{"formula": "(100) face of bare copper", "case": "ordered monolayer of the carboxylic acid C12H24O2 (R-COOH → RCOO* + ½ H2, R = undecyl), 2-molecule cell, 4.51 molecules/nm²", "xc": "rev-vdW-DF2", "remark": "not checked against measurements", "average reaction energy per adsorbate (uncoated surface and gas as reference, negative = favourable) [eV]": -1.78, "ΔE_rxn per unit area (vs uncoated surface + gas, negative if exothermic) [eV/nm²]": -8.0, "work function Φ of the uncoated substrate [eV]": 4.81}